Computed values

At the r²SCAN on HSE06 geometries level, the hydrogen–carbon complex (H_{i}–C_{O}) in α-quartz silicon dioxide (space group P3221) (charge 0, spin 1/2, about C1 symmetry, nucleus: O with 2 Si at 1.61 to 1.62 Å, 2.85 Å from the atom with the most spin) shows an electric quadrupole interaction constant eQV_zz/h of O-17 of -4.92 MHz and a ∫(ρ↑ − ρ↓) dV over the atom's Voronoi cell of 0.022 electrons.

According to optB86b-vdW on r²SCAN geometries, copper at the vanadium position in vanadium mononitride (space group P-6m2) (remark: not checked against measurements) has a Cu impurity formation energy, referenced to bulk Cu and bulk V of 4.70 eV.

At the HSE06 level, an O vacancy decorated with NH near the interface of amorphous Al2O3 on amorphous InGaZnO4 (6.4 Å deep in a-InGaZnO4, measured from interface 1) (remark: one site in one model; the passivant doesn't stay bonded at the defect; this method missed its lab check) shows a Fermi-contact term A_iso for O-17, atom of highest spin density, q = +3 of -46.2 MHz.

According to r²SCAN-D4//ωB97X-D3(BJ), the gas-phase dissociation Zr(CF3)(OMe)3 → Zr(CF3)(OMe)2 + OCH3 (remark: not checked against measurements) has a bond dissociation energy at 0 K of 4.69 eV.

At the r²SCAN-D4//ωB97X-D3(BJ) level, the gas-phase dissociative ionization e⁻ + ReO2F2 → ReOF2 + O⁺ + 2 e⁻ (remark: not checked against measurements) shows a thermochemical onset at 0 K of 19.76 eV.

According to PBEsol, rock salt-type Ga0.75Sc0.25N:Y (2.08% of cations) (cell and ions relaxed to zero stress, single Ga35Sc12YN48 SQS cell) (remark: the same calculation in r2SCAN+rVV10 missed its lab check) has a relative energy (wurtzite phase = 0) of 428.8 meV per formula unit.

According to r2SCAN, aluminum (space group Fm-3m) (under (110)[1-10] shear, all other stress components relaxed) (remark: past the first instability in r2SCAN) has a separation of the neighboring aluminum atoms pulled apart most when sheared to 20% strain of 3.003 angstrom, a separation of the neighboring aluminum atoms pulled apart most when sheared to 21% strain of 3.015 angstrom, a separation of the neighboring aluminum atoms pulled apart most when sheared to 21.9% strain of 3.025 angstrom, a separation of the neighboring aluminum atoms pulled apart most when sheared to 22.8% strain of 3.036 angstrom and a separation of the neighboring aluminum atoms pulled apart most when sheared to 24.5% strain of 3.063 angstrom.

At the r²SCAN+rVV10 level, Ca single atom on suspended monolayer h-BN with a single V_N defect (transition state for permeation through the layer) shows a z coordinate relative to the sheet's mid-plane of 0.10 angstrom, a net atomic charge of Ca from Bader analysis of 1.45 e, a Hirshfeld-partitioned spin magnetization on Ca of 0.10 μ_B, a total magnetization of 1 μ_B, a minimum Ca–N separation of 2.08 angstrom and a minimum Ca–B separation of 2.44 angstrom.

At the DD-PBE0 on HSE06 geometries level, the hydrogen–silicon complex (H_{i}–Si_{C}) in 4H-silicon carbide (space group P63mc) (4H polytype, charge 0, spin 1/2, on the hexagonal site of C, about Cs symmetry, nucleus: C with 4 Si at 1.87 to 1.90 Å, 4.78 Å from the atom with the most spin) (remark: this charge is never the stable one) shows an isotropic HFCC for ¹³C of 18.3 MHz, a ¹³C anisotropic hyperfine parameter b (A∥ = a + 2b) of 3.01 MHz and a ∫(ρ↑ − ρ↓) dV over the atom's Voronoi cell of 0.032 electrons.

According to r²SCAN molecular dynamics, one impact of a neutral 14.3 eV Xe atom on clean Pt(111) (45° off normal, 0 K slab, initial line of flight 1.31 and 1.61 Å from two Pt atoms of the top layer, depth z positive into the slab from the outermost host atom) (remark: one trajectory, not a mean) has a ΔPE at 324.6 fs of 2.71 eV.

According to HSE06, Co_Mo point defect in suspended monolayer 2H-MoTe2 (remark: such sites, shapes and spins missed their lab check) has a shortest Co–Te interatomic distance at charge -2 of 2.58 angstrom and a Bader charge on Co (q = -2) of 0.32 e.

At the r2SCAN level, an O atom (bonded to 4 In; to 3 In and 1 Zn without the defect; 2.35 Å from the defect) at an O vacancy holding one H (charge -1; as H on metal; the missing O was bonded to 3 In and 1 Zn; nearest metals Ga at 1.7 Å, In at 1.7 Å, In at 2.5 Å, In at 2.9 Å and Zn at 3.2 Å) in amorphous In-Ga-Zn oxide (In:Ga:Zn = 4:1:1) (remark: such values missed their lab check; a learned potential made the glass; metals trap two of the electrons, and in HSE06 such forms are almost never as stable as charge +1) shows a ¹⁷O quadrupolar coupling constant C_Q of -2.21 MHz and an EFG asymmetry parameter η of 0.61.

At the harmonic transition-state theory on r²SCAN+rVV10//rev-vdW-DF2 level, the dissociation step O2(ad) → 2 O(ad) on tetragonal MoSi2(112) with Si termination and 12.1 × 10¹⁴ preadsorbed O atoms per cm² (cell cross-section 1.24 nm^2) (remark: the same calculation in rev-vdW-DF2 missed its lab check on clean surfaces' barriers; the surface itself rearranges; the layer rearranges into a higher form than its reference, and a lower one may exist; the layer has a lower arrangement that the search missed; may include a further rebuilding of the surface; the path may rise further; only an estimate, as no saddle converged) shows a base-10 logarithm of the per-site reverse rate constant in s⁻¹ at 300 °C and unit coverages of -27.6.

At the PBE0-D3(BJ) level, the gas-phase reaction TeClBr → TeCl + Br shows a r(Te-Br), leaving ligand, reactant geometry of 2.470 angstrom, a total Wiberg-Mayer bond order to the leaving ligand of 0.96, a relaxed force constant of the cleaved bond, before cleavage of 204 N/m, a Σq_Bader over the atoms of the leaving ligand, reactant state of -0.34 e and an electronic dissociation energy to unrelaxed fragments of 246 kJ/mol.

According to PBEsol, lithium interstitial migration in disilicon dinitride oxide (space group Cmc21) (path: the lowest for long-range travel along one line, charge +1) (remark: not checked against measurements) has a minimum eigenvalue of ΔP_ij = P_ij(saddle) − ⟨P_ij(ground state)⟩, averaged over orientations, P being the elastic dipole tensor (positive for expansion) of 1.8 eV, a second-largest eigenvalue of the migration dipole tensor P_sad − ⟨P_gs⟩, ground state averaged over its orientations, positive sign for dilation of 4.3 eV and a maximum eigenvalue of the elastic dipole difference P_saddle − ⟨P_gs⟩, with ⟨ ⟩ the average over orientations (positive = expansive) of 6.7 eV.

At the scalar-relativistic r²SCAN level, a free pair of neutral cadmium and iridium atoms (best candidate found for the electronic ground state) shows an E_HOMO at R = 0.9 Å of -6.02 eV, an E_HOMO at R = 1 Å of -5.87 eV, an E_HOMO at R = 1.1 Å of -5.45 eV, an E_HOMO at R = 1.2 Å of -5.18 eV, an E_HOMO at R = 1.3 Å of -4.93 eV and an E_HOMO at R = 1.4 Å of -4.85 eV.

According to HSE06 on r²SCAN geometries, an In atom (with a share of the trapped electrons; neighbours O at 2.11, 2.11, 2.35 and 2.43 Å; nearest metal Ga at 2.74 Å; 2.82 Å from the defect) at interstitial H (charge -1; as a hydroxyl; nearest metals In at 2.5 Å, In at 2.7 Å, Zn at 2.7 Å, In at 2.8 Å and Ga at 3.0 Å) in amorphous multicomponent oxide with In, Ga and Zn cations in a mole ratio of 2:1:1 (remark: such values missed their lab check, which had only other elements; a learned potential made the glass; metals trap two of the electrons, and in HSE06 such forms are almost never as stable as charge +1; includes a lasting rearrangement of the glass) has a ¹¹⁵In NMR quadrupolar coupling parameter C_Q of -391 MHz and an EFG asymmetry parameter η of 0.57.

At the a collision-limit estimate on PBE0-D3(BJ) level, the gas-phase reaction [GeI2]2 → 2 GeI2 (remark: not checked against measurements) shows a log10(k∞,max/s⁻¹) at 200 °C of 7.7, a log10(k∞,max/s⁻¹) at 300 °C of 9.7 and a log10(k∞,max/s⁻¹) at 400 °C of 11.1.

According to PBEsol ΔSCF on r²SCAN+rVV10 geometries, a surface Zn atom (bonded to 3 O; 1.5 Å below the adsorbate-free surface's top heavy atom) beside reacted AlMe2Cl (split into C2H6Al (on O) and Cl (on Zn)) on hydroxylated (0001) slab of wurtzite ZnO (bridging OH: 5.6 nm⁻²) (at a coverage of 0.92/nm²) (remark: its lab check passed, but had no case like this; the slab has an unscreened polarization field; the slab's own field lowers the top's lines by roughly 0.2 eV against the substrate's; its calibration, in a metal, may not carry over; other products may be lower) has a binding energy E_b of the zinc 2p3/2 level with respect to the vacuum level of the surface without adsorbates (calibrated to one measured line) of 1024.76 eV.

According to ωB97M-V/SMD//B3LYP-D4, H3O⁺-assisted cleavage of the Si–O bond by HF in water for the SiF3-OSiF3 cluster model of SiO2 (associative route in 1 M pre-associated etchant with 3 extra explicit solvent waters) (remark: this method missed its lab check) has a relative electronic energy of the pre-reactive complex (separated reactants set to zero) of -34.5 kJ/mol, an electronic energy of the first transition state (Si–F bond formation with hydrogen transfer) with respect to the isolated reactants of -39.2 kJ/mol, an electronic energy ΔE of the first intermediate (an adduct) with the separated reactants as zero of -70.4 kJ/mol, a ΔE‡_elec (separated reactants → TS2, Si–O bond formation) of -52.5 kJ/mol, an electronic energy of the second reaction intermediate (adduct) measured from the reactants at infinite separation of -69.3 kJ/mol and an electronic energy of the third transition state (hydrogen transfer) with respect to the separated reactants of -52.0 kJ/mol.

At the HSE06 on r²SCAN+rVV10 geometries level, Ca and Ta co-doped wurtzite GaN (33.3% and 16.7% of cation sites, respectively) (σ = 0, Ga24Ca16Ta8N48 SQS (one configuration), homogeneous P reversal, wurtzite → h-BN-like → inverted wurtzite) shows a computed bandgap (at the transition state) of 2.38 eV.

According to r²SCAN + transition-state theory with a kT/h prefactor, near-interfacial V_O in an amorphous HfO2/InGaZn4O7 bilayer, both layers amorphous (6.7 Å into the amorphous InGaZn4O7 from interface 1, total charge +2, reaction: H in the O vacancy + H on a nearby anion → the vacancy + H2) (remark: one path at one site in one model; an end point may not be fully relaxed; may include a change elsewhere in the stack; the reactants have a lower arrangement; not checked against measurements) has a log₁₀ of the forward reaction rate (s⁻¹) including zero-point energy at 125 °C of 9.1 and a log₁₀ of the forward reaction rate (s⁻¹) including zero-point energy at 400 °C of 10.9.

At the r2SCAN level, tin on an aluminum site at an antiphase domain boundary lying on (110) in aluminum arsenide (space group F-43m) (after a lateral shift from the ideal structure, charge state +1) (remark: not checked against measurements) shows a ΔE_seg (site adjacent to the fault plane, nearest position, negative = segregation favored) of -0.764 eV.

According to optB88-vdW//rev-vdW-DF2, I loss from SiI3* to give SiI2* and I* on Si-terminated C49-TiSi2(021) (a axis shortest, b axis longest) (remark: the same calculation in rev-vdW-DF2 missed its lab check; the surface itself rearranges; an adsorbate has partly split; DFT didn't follow the whole path; the saddle is mainly another motion than the bond's breaking) has an activation energy (E_a) relative to the adsorbed reactant state of 0.03 eV.